With LAK on r²SCAN geometries, we obtain for an O atom (bonded to 3 In; 3.45 Å from the defect) at an O vacancy (charge 0; the missing O was bonded to 3 In and 1 Zn; nearest metals Zn at 1.6 Å, In at 1.6 Å, In at 2.3 Å, In at 2.5 Å and Ga at 3.6 Å) in InGaZnO4 (amorphous) (remark: such values missed their lab check; a learned potential made the glass) a ¹⁷O C_Q of 4.47 MHz.